Computed values

With r2SCAN on HSE06 geometries, we obtain for a defect pair of a Ga monovacancy and H in an interstitial position (V_Ga–Hᵢ) in wurtzite gallium nitride (charge 0, spin 1, about Cs symmetry) a total net spin on gallium atoms of -0.03 electrons, a total net spin on hydrogen atoms of 0.01 electrons and a total net spin on nitrogen atoms of 2.03 electrons.
Calculations on Se on O's site in InGaZnO4 (space group P2/m) (Ga and Zn ordered in rows, charge +1, spin 1/2, on the O site with 2 Ga and 2 Zn at a mean 2.03 Å, about Cs symmetry) with hybrid DFT (HSE06) (remark: this charge is never the stable one) yield a total net spin on gallium atoms of -0.01 electrons, a total net spin on indium atoms of 0.00 electrons, a total net spin on oxygen atoms of 0.39 electrons, a total net spin on selenium atoms of 0.56 electrons and a total net spin on zinc atoms of 0.06 electrons.